Formula  Space group  Case  Functional  Total magnetic moment per atom [μ_B/atom]
TiMnTe4  C2/m  at 8 GPa  HSE06  0.56
ReFeGe  P6<sub>3</sub>/mmc  -  rSCAN  0.99
IrMn  P4/mmm  -  PBEsol  0.00
ScInGaNiO<sub>6</sub>  R3  -  r²SCAN  0.10
VNb2S3Se3  P3m1  on the lattice of TaNb2S3Se3  r2SCAN-L  0.13
Eu2SiN2O2  P-3m1  -  TM  1.71
VHf<sub>2</sub>NbO<sub>8</sub>  Cmm2  -  HSE06  0.17
TiBrI<sub>2</sub>  Ama2  [010] axis strained uniaxially by +1%  HSE06+D3(BJ)  0.25